Calculated properties

formula; space group; case; theory; result
ordered Hf0.5Ti0.5O2; #113; -; PET-OMat-S (machine-learned potential); V/N 11.7 Å^3/atom
Mo2S2SeTe; #8; 2D form, 1 layer; HSE06@PBE; calculated bandgap 1.95 eV